First-principles data

HSE06 gives TaNbW2Co12 (Fmm2) (remark: doubtful: it includes the strain energy of another functional's geometry) a formation energy referenced to the Pmm2 phases of TaWCo6 and NbWCo6 of -0.137 meV/atom.